Relaxed structures from a DFT study of interstitial N at the threading screw (c-type) dislocation in GaN (P63mc)

They can include metastable forms and reference structures, such as a clean host or a free molecule. Learned potentials proposed many of the starting structures, and made any amorphous part.

The defect in the dipole's cell (Ga336N337, charge -1), relaxed in r2SCAN:
673
Lattice="17.5781 -19.2567 2.5678 20.6375 19.2567 -2.5087 0 0 10.3674" pbc="T T T"
N 16.969 10.529 -1.351
N 15.381 13.293 -1.421
N 23.314 10.562 -1.295
N 24.893 13.329 -1.286
N 20.14 10.551 -1.245
N 18.542 13.314 -1.205
N 21.717 13.326 -1.165
N 20.103 16.089 -0.963
N 23.283 16.096 -0.994
Ga 13.752 8.693 -0.928
Ga 26.533 8.713 -0.866
Ga 15.347 11.449 -0.82
Ga 15.348 5.945 -0.662
Ga 24.938 5.977 -0.651
Ga 16.945 8.699 -0.69
Ga 23.336 8.724 -0.655
Ga 24.927 11.474 -0.723
Ga 20.139 8.716 -0.596
Ga 18.535 11.46 -0.63
Ga 21.731 11.471 -0.597
Ga 16.925 14.216 -0.602
Ga 18.547 5.96 -0.506
Ga 21.742 5.975 -0.501
Ga 20.119 14.217 -0.473
Ga 23.316 14.223 -0.511
N 4.243 3.238 -0.252
Ga 16.958 3.211 -0.324
Ga 20.152 3.222 -0.27
Ga 23.336 3.238 -0.327
Ga 18.497 16.967 -0.269
Ga 21.69 16.968 -0.235
Ga 12.197 0.461 0.023
Ga 15.389 0.467 -0.004
Ga 18.578 0.47 0.01
Ga 21.757 0.482 0.02
Ga 24.92 0.51 -0.002
N 32.817 3.316 0.032
N 7.49 3.225 0.058
N 9.258 0.387 0.236
Ga 2.623 2.288 0.229
Ga 17.013 -2.281 0.328
Ga 23.397 -2.26 0.38
Ga 5.821 2.284 0.352
Ga 34.422 2.299 0.379
Ga 13.827 -2.281 0.488
N 9.05 5.943 0.498
N 31.215 6.009 0.517
Ga 26.583 -2.217 0.586
N 10.619 8.693 0.685
Ga 24.986 -5.013 0.771
N 8.944 -3.142 0.783
N 10.735 3.209 0.806
N 29.427 3.395 0.828
N 29.649 8.756 0.766
N 7.428 -5.923 0.93
Ga 12.243 -5.02 0.918
Ga 10.632 -2.242 0.944
Ga 9.046 2.382 0.871
Ga 31.208 2.625 0.903
Ga 7.39 5.028 0.87
Ga 32.888 5.101 0.87
N 12.221 5.937 0.966
N 28.005 6.044 0.964
N 13.793 8.687 1.027
N 31.365 -3.171 1.092
Ga 8.984 7.773 1.143
N 26.466 8.763 1.089
N 15.393 11.429 1.133
Ga 10.648 -7.769 1.157
Ga 28.151 -5.01 1.158
N 24.891 11.509 1.232
N 5.807 -3.162 1.318
N 15.373 5.914 1.295
N 24.892 5.966 1.304
N 16.966 8.68 1.264
N 23.31 8.727 1.299
N 18.554 11.461 1.324
Ga 29.74 -7.797 1.424
Ga 9.06 -4.982 1.372
N 13.8 3.133 1.437
N 26.46 3.189 1.376
Ga 10.581 5.019 1.387
Ga 29.646 5.153 1.399
N 18.553 5.93 1.448
N 20.138 8.706 1.358
N 21.723 11.483 1.357
N 16.977 14.221 1.351
N 23.303 14.258 1.444
Ga 7.478 -7.772 1.514
N 34.505 -3.163 1.48
Ga 29.733 -2.165 1.482
N 21.728 5.95 1.454
Ga 12.164 7.781 1.527
N 20.135 14.239 1.481
Ga 31.322 -5.037 1.641
N 16.974 3.163 1.633
N 23.324 3.187 1.63
Ga 28.091 7.849 1.581
Ga 13.757 10.529 1.628
N 7.156 -0.371 1.665
N 28.242 0.381 1.741
N 20.153 3.178 1.686
Ga 26.513 10.584 1.734
N 18.548 16.999 1.685
N 21.709 17.005 1.719
Ga 5.872 -5.03 1.791
N 1.007 -0.405 1.845
N 4.154 -0.389 1.804
N 32.82 -0.334 1.806
Ga 26.522 5.067 1.849
Ga 15.349 7.777 1.832
Ga 15.371 13.248 1.81
Ga 7.391 -2.252 1.893
N 36.039 -0.398 1.897
Ga 28.119 2.343 1.884
Ga 13.753 5.024 1.865
Ga 24.927 7.817 1.869
Ga 16.952 10.521 1.879
Ga 23.33 10.564 1.934
Ga 24.922 13.326 1.942
N 12.25 0.288 1.978
N 15.416 0.394 1.952
N 18.593 0.418 1.966
N 21.779 0.425 1.978
N 24.977 0.418 1.964
Ga 18.547 7.787 1.996
Ga 21.739 7.805 2.009
Ga 20.139 10.546 1.984
Ga 18.54 13.286 2.022
Ga 32.88 -2.268 2.089
N 29.511 -0.276 2.112
Ga 12.23 2.217 2.054
Ga 16.953 5.039 2.097
Ga 23.338 5.061 2.1
Ga 21.728 13.305 2.064
N 18.603 -16.021 2.249
Ga 4.239 -2.279 2.187
N 2.613 2.352 2.185
Ga 20.149 5.05 2.169
Ga 23.313 16.061 2.233
N 15.388 -16.019 2.306
N 17.02 -2.334 2.283
N 20.214 -2.325 2.264
N 23.419 -2.322 2.34
Ga 8.8 0.342 2.31
Ga 15.384 2.287 2.319
Ga 24.939 2.318 2.3
N 5.799 2.378 2.302
N 34.432 2.369 2.338
Ga 20.119 16.046 2.264
N 13.839 -2.358 2.439
Ga 18.568 2.299 2.402
Ga 21.756 2.309 2.405
N 17.003 -13.281 2.506
N 20.21 -13.284 2.51
N 18.618 -5.066 2.488
N 21.815 -5.062 2.531
N 18.611 -10.543 2.609
N 17.016 -7.803 2.635
N 20.215 -7.804 2.617
N 15.422 -5.074 2.591
N 26.656 -2.341 2.572
Ga 2.587 0.462 2.584
Ga 5.708 0.473 2.584
Ga 31.291 0.605 2.611
N 23.422 -13.294 2.689
N 13.81 -13.244 2.663
N 15.413 -10.532 2.692
N 21.815 -10.547 2.682
N 23.415 -7.803 2.749
N 25.013 -5.052 2.727
Ga 17.011 -0.451 2.704
Ga 20.192 -0.443 2.707
Ga 23.385 -0.43 2.734
Ga 26.593 -0.42 2.738
Ga 34.443 0.463 2.652
Ga 37.633 0.457 2.653
Ga 17 -16.969 2.795
N 13.815 -7.804 2.806
Ga 13.847 -0.457 2.757
N 8.961 2.268 2.828
N 31.219 2.515 2.814
N 7.419 5.055 2.824
N 32.854 5.131 2.825
N 25.014 -10.559 2.91
N 12.202 -10.516 2.929
N 12.233 -5.083 2.87
N 10.679 -2.418 2.904
N 26.601 -7.812 3.022
Ga 18.623 -3.197 2.981
Ga 21.813 -3.187 3.013
Ga 4.195 3.21 2.974
Ga 15.413 -14.216 3.129
Ga 18.603 -14.219 3.059
Ga 21.789 -14.222 3.145
N 10.609 -7.757 3.114
N 28.202 -5.081 3.114
Ga 15.448 -3.205 3.072
Ga 10.715 -0.532 3.109
N 9.03 7.759 3.101
Ga 17.017 -11.465 3.242
Ga 20.201 -11.465 3.24
Ga 17.033 -5.953 3.209
Ga 20.214 -5.948 3.182
Ga 25.016 -3.163 3.175
Ga 18.616 -8.708 3.259
Ga 21.799 -8.706 3.32
Ga 23.396 -5.941 3.303
N 9.008 -4.984 3.333
Ga 7.373 3.176 3.27
Ga 32.909 3.258 3.268
N 10.627 4.966 3.349
Ga 23.382 -11.472 3.399
Ga 13.836 -11.439 3.402
Ga 15.436 -8.705 3.351
N 29.786 -7.812 3.381
Ga 13.856 -5.965 3.393
Ga 12.303 -3.234 3.371
N 29.936 -2.493 3.442
N 29.621 5.114 3.351
Ga 24.974 -8.717 3.529
N 7.429 -7.741 3.472
N 12.205 7.744 3.485
N 28.061 7.826 3.54
Ga 12.24 -8.689 3.586
Ga 26.559 -5.959 3.584
N 31.421 -5.106 3.588
N 13.794 10.515 3.584
Ga 10.649 -11.437 3.711
Ga 10.654 -5.924 3.738
N 5.84 -4.974 3.749
Ga 28.194 -3.241 3.66
Ga 8.978 5.919 3.722
N 26.483 10.58 3.69
N 27.959 2.27 3.835
N 13.798 4.981 3.823
N 26.47 5.058 3.809
Ga 31.293 5.977 3.751
N 15.38 7.756 3.788
N 24.897 7.811 3.824
N 16.972 10.524 3.832
N 15.387 13.28 3.761
Ga 9.061 -8.678 3.922
Ga 28.151 -8.721 3.853
N 7.425 -2.169 3.852
Ga 29.617 3.271 3.918
N 18.558 7.774 3.949
Ga 10.573 8.691 3.913
N 20.142 10.548 3.938
N 23.312 10.566 3.889
N 24.891 13.336 3.898
Ga 29.751 -5.975 4.001
Ga 9.076 -3.16 3.987
N 33.001 -2.265 4.03
N 12.242 2.176 3.999
Ga 10.564 3.134 3.999
N 21.728 7.794 3.963
Ga 29.702 8.735 3.993
N 18.551 13.302 3.977
N 21.719 13.325 4.019
N 4.249 -2.23 4.142
Ga 29.733 -0.711 4.126
N 16.971 5.009 4.052
N 20.145 5.026 4.123
N 23.31 5.041 4.054
Ga 7.474 -5.921 4.158
Ga 12.155 5.926 4.194
Ga 28.106 6.001 4.223
N 20.112 16.083 4.221
N 23.286 16.097 4.19
Ga 31.408 -3.315 4.329
N 15.386 2.246 4.273
N 24.878 2.285 4.254
Ga 13.752 8.69 4.256
Ga 26.518 8.742 4.324
N 18.563 2.265 4.356
N 21.732 2.276 4.359
Ga 15.349 11.441 4.364
Ga 5.889 -3.172 4.543
N 2.639 0.502 4.537
N 5.844 0.534 4.517
Ga 15.347 5.945 4.522
Ga 24.927 5.99 4.532
Ga 16.945 8.696 4.494
Ga 23.331 8.729 4.53
Ga 24.922 11.483 4.463
N 31.32 0.407 4.591
N 34.501 0.497 4.603
N 37.669 0.496 4.607
Ga 26.511 3.26 4.602
Ga 20.139 8.714 4.588
Ga 18.538 11.453 4.555
Ga 21.73 11.471 4.587
Ga 16.935 14.195 4.582
Ga 34.522 -3.231 4.704
N 13.778 -0.505 4.713
N 16.981 -0.488 4.659
N 20.164 -0.481 4.661
N 23.321 -0.478 4.687
N 26.404 -0.486 4.698
Ga 13.745 3.197 4.66
Ga 18.546 5.96 4.678
Ga 21.739 5.976 4.684
Ga 20.122 14.213 4.711
Ga 23.315 14.226 4.674
N 16.999 -16.911 4.752
N 18.604 -3.222 4.937
Ga 7.501 -0.403 4.904
Ga 28.011 0.523 4.918
N 4.246 3.239 4.931
Ga 16.958 3.211 4.86
Ga 20.15 3.223 4.915
Ga 23.332 3.242 4.858
Ga 18.507 16.957 4.916
Ga 21.694 16.968 4.95
N 18.602 -14.172 5.014
N 15.396 -3.226 5.029
N 21.808 -3.222 4.97
Ga 32.9 -0.51 5.007
Ga 4.249 -0.448 5.038
N 15.404 -14.168 5.086
N 21.798 -14.169 5.099
N 20.214 -5.961 5.137
N 25.017 -3.221 5.138
Ga 1.046 -0.459 5.073
Ga 36.075 -0.469 5.122
N 10.462 -0.403 5.09
N 17.008 -11.434 5.196
N 20.208 -11.437 5.193
N 18.612 -8.699 5.213
N 17.009 -5.959 5.163
Ga 12.197 0.462 5.207
Ga 15.388 0.468 5.18
Ga 18.575 0.471 5.194
Ga 21.748 0.483 5.205
Ga 24.894 0.513 5.186
N 7.492 3.225 5.242
N 32.868 3.252 5.194
N 15.409 -8.69 5.305
N 21.815 -8.706 5.274
N 13.798 -5.952 5.35
N 23.419 -5.967 5.26
N 12.167 -3.199 5.335
N 23.407 -11.455 5.353
N 13.81 -11.416 5.357
N 9.259 0.388 5.42
Ga 2.628 2.288 5.413
Ga 15.411 -16.051 5.528
Ga 18.594 -16.049 5.475
N 12.201 -8.684 5.543
N 25.01 -8.73 5.485
N 26.608 -5.981 5.542
Ga 17.013 -2.28 5.512
Ga 20.202 -2.276 5.492
Ga 5.823 2.284 5.536
N 28.219 -3.218 5.617
Ga 23.39 -2.262 5.563
Ga 34.475 2.266 5.569
Ga 17.011 -13.296 5.735
Ga 20.191 -13.295 5.739
N 10.609 -11.433 5.669
N 10.59 -5.923 5.698
Ga 18.616 -5.029 5.718
Ga 13.827 -2.279 5.672
N 9.05 5.941 5.682
N 31.242 5.967 5.707
Ga 18.609 -10.54 5.839
N 28.197 -8.74 5.811
Ga 20.207 -7.784 5.847
Ga 15.43 -5.032 5.822
Ga 21.802 -5.026 5.76
Ga 26.564 -2.232 5.784
Ga 31.307 2.241 5.762
N 29.608 3.205 5.85
Ga 13.84 -13.274 5.899
Ga 23.373 -13.306 5.915
Ga 15.43 -10.532 5.925
Ga 21.793 -10.543 5.911
N 9.019 -8.682 5.879
Ga 17.023 -7.783 5.867
N 10.618 8.688 5.869
N 29.662 8.734 5.95
Ga 13.835 -7.78 6.038
Ga 23.391 -7.787 5.978
N 29.793 -5.972 5.959
Ga 24.982 -5.018 5.953
N 8.944 -3.138 5.967
N 10.737 3.208 5.99
Ga 24.976 -10.562 6.137
N 7.427 -5.915 6.115
Ga 12.244 -5.016 6.102
Ga 10.633 -2.24 6.128
Ga 9.047 2.382 6.055
Ga 7.39 5.027 6.054
Ga 32.886 5.026 6.065
Ga 12.241 -10.527 6.16
Ga 26.563 -7.799 6.249
N 12.222 5.935 6.15
N 28.089 5.957 6.177
N 13.794 8.684 6.212
Ga 10.65 -7.759 6.342
Ga 28.139 -5.035 6.338
N 31.405 -3.202 6.253
Ga 8.983 7.77 6.326
N 26.493 8.731 6.28
N 15.396 11.421 6.317
N 16.969 8.677 6.448
N 24.901 11.498 6.418
N 5.808 -3.159 6.503
N 15.375 5.913 6.479
N 24.915 5.953 6.488
N 20.143 8.704 6.542
N 23.319 8.721 6.484
N 18.556 11.459 6.509
N 21.727 11.481 6.541
N 16.977 14.216 6.537
Ga 29.74 -7.802 6.608
Ga 9.061 -4.978 6.557
Ga 29.709 -2.293 6.605
N 13.802 3.132 6.622
N 26.521 3.168 6.556
Ga 10.582 5.018 6.571
Ga 29.735 4.978 6.577
N 18.557 5.928 6.633
N 21.738 5.946 6.639
N 23.305 14.255 6.629
Ga 7.475 -7.762 6.699
N 34.532 -3.195 6.661
Ga 12.164 7.779 6.711
N 20.134 14.24 6.665
Ga 31.331 -5.051 6.829
N 7.158 -0.369 6.85
N 16.976 3.162 6.817
N 23.345 3.181 6.814
Ga 28.124 7.795 6.769
Ga 13.758 10.525 6.812
N 28.237 0.35 6.883
N 20.161 3.177 6.871
Ga 26.524 10.565 6.918
N 18.532 17.001 6.871
N 21.703 17.005 6.905
Ga 5.871 -5.026 6.975
N 1.015 -0.407 7.029
N 4.157 -0.388 6.988
N 32.91 -0.437 6.965
Ga 13.754 5.023 7.049
Ga 26.545 5.045 7.038
Ga 15.35 7.776 7.016
Ga 15.374 13.239 6.996
Ga 7.392 -2.25 7.077
N 36.06 -0.412 7.082
N 15.416 0.393 7.136
N 18.595 0.417 7.15
N 24.993 0.409 7.15
Ga 28.18 2.302 7.069
Ga 24.938 7.806 7.054
Ga 16.955 10.518 7.064
Ga 23.334 10.559 7.118
Ga 24.924 13.32 7.126
N 29.496 -0.371 7.178
N 12.251 0.287 7.162
N 21.784 0.424 7.163
Ga 12.232 2.216 7.239
Ga 18.55 7.785 7.18
Ga 21.744 7.802 7.194
Ga 20.142 10.545 7.169
Ga 18.54 13.285 7.208
Ga 21.728 13.305 7.248
Ga 32.908 -2.328 7.274
Ga 16.955 5.038 7.282
Ga 23.35 5.056 7.286
N 18.613 -16.019 7.43
Ga 4.241 -2.277 7.371
N 20.212 -2.324 7.448
N 2.618 2.352 7.369
Ga 20.154 5.048 7.354
Ga 20.11 16.049 7.448
Ga 23.31 16.061 7.417
N 15.411 -16.02 7.484
N 17.02 -2.335 7.467
N 23.414 -2.323 7.522
Ga 8.802 0.343 7.495
Ga 15.386 2.286 7.503
Ga 24.966 2.31 7.486
N 34.466 2.337 7.525
N 5.802 2.379 7.486
N 13.838 -2.359 7.623
Ga 18.573 2.299 7.586
Ga 21.767 2.308 7.59
N 17.005 -13.282 7.689
N 20.212 -13.283 7.694
N 18.616 -5.067 7.672
N 21.812 -5.062 7.715
Ga 31.325 0.425 7.663
N 31.334 2.293 7.692
N 18.61 -10.544 7.793
N 17.014 -7.806 7.82
N 20.213 -7.805 7.801
N 15.421 -5.076 7.775
N 26.645 -2.343 7.764
Ga 34.456 0.435 7.836
Ga 2.59 0.463 7.769
Ga 5.71 0.474 7.769
Ga 37.64 0.454 7.837
N 13.803 -13.273 7.854
N 23.422 -13.296 7.872
N 15.408 -10.541 7.878
N 21.814 -10.548 7.866
N 23.412 -7.806 7.933
N 25.006 -5.058 7.91
Ga 13.848 -0.458 7.941
Ga 17.012 -0.451 7.888
Ga 20.195 -0.443 7.891
Ga 23.392 -0.43 7.919
Ga 17.016 -16.971 7.979
N 13.814 -7.809 7.991
Ga 26.61 -0.417 7.967
N 8.962 2.269 8.012
N 7.42 5.056 8.008
N 32.853 5.06 8.014
N 25.011 -10.566 8.093
N 12.201 -10.53 8.116
N 12.233 -5.086 8.054
N 10.678 -2.42 8.088
Ga 18.606 -14.22 8.243
N 26.592 -7.83 8.204
Ga 18.622 -3.197 8.165
Ga 21.81 -3.187 8.198
Ga 4.197 3.211 8.158
Ga 15.42 -14.223 8.315
Ga 21.789 -14.223 8.329
N 10.61 -7.765 8.299
N 28.174 -5.132 8.293
Ga 15.447 -3.206 8.257
Ga 10.715 -0.534 8.294
N 9.03 7.76 8.285
Ga 17.017 -11.467 8.427
Ga 20.2 -11.465 8.424
Ga 18.615 -8.709 8.443
Ga 17.031 -5.955 8.393
Ga 20.212 -5.949 8.366
Ga 25.004 -3.168 8.361
Ga 32.847 3.159 8.409
Ga 15.432 -8.712 8.535
Ga 21.796 -8.708 8.504
Ga 23.39 -5.944 8.487
N 9.009 -4.987 8.518
N 29.891 -2.68 8.507
Ga 7.374 3.177 8.454
N 29.668 4.893 8.539
N 10.627 4.967 8.533
Ga 13.831 -11.46 8.587
Ga 23.38 -11.475 8.583
N 29.785 -7.823 8.564
Ga 13.854 -5.969 8.578
Ga 12.302 -3.237 8.556
Ga 24.967 -8.727 8.714
N 7.434 -7.751 8.656
N 12.205 7.745 8.67
N 28.082 7.765 8.722
Ga 12.239 -8.701 8.771
Ga 26.537 -5.986 8.775
N 31.424 -5.13 8.778
Ga 28.145 -3.308 8.85
N 13.793 10.519 8.769
Ga 10.653 -11.473 8.899
Ga 10.654 -5.93 8.923
N 5.842 -4.977 8.933
Ga 8.978 5.92 8.906
Ga 31.272 5.904 8.921
N 26.492 10.558 8.872
Ga 28.148 -8.727 9.037
N 7.424 -2.17 9.036
N 27.945 2.206 9.014
N 13.798 4.982 9.006
N 26.472 5.026 8.99
N 15.38 7.758 8.971
N 24.902 7.798 9.007
Ga 9.064 -8.695 9.107
Ga 29.624 -0.936 9.149
N 18.558 7.776 9.133
N 21.73 7.794 9.146
Ga 10.573 8.692 9.096
Ga 29.746 -5.988 9.183
Ga 9.075 -3.163 9.172
N 32.968 -2.286 9.228
N 12.242 2.176 9.183
Ga 29.719 2.943 9.232
Ga 10.564 3.135 9.183
N 16.971 5.009 9.236
N 23.313 5.038 9.238
Ga 29.703 8.709 9.176
Ga 7.475 -5.928 9.341
N 4.247 -2.231 9.327
N 20.146 5.026 9.306
N 24.876 2.278 9.433
Ga 12.155 5.927 9.377
Ga 28.144 5.909 9.378
Ga 31.375 -3.337 9.522
N 15.386 2.246 9.457
N 18.563 2.264 9.539
N 21.733 2.274 9.542
N 31.212 0.145 9.58
Ga 5.888 -3.174 9.727
N 2.631 0.502 9.722
N 5.84 0.534 9.701
N 16.983 -0.489 9.843
N 20.168 -0.481 9.845
N 34.45 0.5 9.798
N 37.651 0.496 9.793
Ga 13.745 3.197 9.844
Ga 26.526 3.23 9.784
N 17.01 -16.914 9.937
Ga 34.505 -3.232 9.89
N 13.778 -0.506 9.897
N 23.334 -0.478 9.871
N 26.46 -0.459 9.918
N 18.605 -3.223 10.121
Ga 7.498 -0.404 10.088
Ga 28.177 0.511 10.144
N 18.604 -14.172 10.198
N 15.396 -3.228 10.213
N 21.812 -3.221 10.155
Ga 32.858 -0.509 10.21
Ga 4.245 -0.448 10.221
N 30.516 1.251 10.187
N 15.408 -14.177 10.27
N 21.799 -14.168 10.283
N 17.008 -5.962 10.347
N 20.215 -5.961 10.321
N 25.026 -3.217 10.322
Ga 1.035 -0.457 10.256
Ga 36.048 -0.46 10.305
N 10.461 -0.404 10.274
N 17.006 -11.437 10.38
N 20.208 -11.437 10.377
N 18.611 -8.7 10.397
N 23.422 -5.965 10.444
N 23.408 -11.454 10.537
N 13.804 -11.439 10.54
N 15.406 -8.698 10.489
N 21.815 -8.705 10.458
N 13.797 -5.958 10.534
N 12.167 -3.202 10.519
Ga 15.415 -16.061 10.715
Ga 18.598 -16.049 10.66
N 12.197 -8.701 10.728
N 25.012 -8.727 10.67
N 26.613 -5.974 10.733
Ga 20.204 -2.276 10.675
N 28.245 -3.195 10.814
Ga 17.009 -13.3 10.918
Ga 20.192 -13.295 10.923
N 10.605 -11.482 10.855
N 10.59 -5.931 10.882
Ga 18.616 -5.031 10.901
Ga 21.804 -5.026 10.944
Ga 18.607 -10.541 11.023
N 28.197 -8.738 10.995
Ga 20.207 -7.784 11.031
Ga 15.428 -5.035 11.005
Ga 13.826 -13.304 11.074
Ga 23.374 -13.305 11.099
Ga 15.422 -10.543 11.106
Ga 21.793 -10.542 11.095
N 9.02 -8.702 11.063
Ga 17.02 -7.786 11.05
N 29.791 -5.969 11.14
Ga 13.831 -7.789 11.221
Ga 23.392 -7.785 11.162
Ga 12.232 -10.551 11.34
Ga 24.977 -10.56 11.322
Ga 26.566 -7.793 11.435
